formula & symmetry & method & result \\
\hline
Ag4OS & P-43m & revPBE & hole mass (harmonic mean over directions) 0.462 m_e \\
AgLiH2O2 & No. 6 & DFT (PBEsol) & lattice constant a 3.536 Å; lattice constant b 3.263 Å; lattice constant c 5.317 Å; density 4.052 g/cm³; mean distance to the nearest neighbour 1.361 Å; β of the conventional cell 96.14 ° \\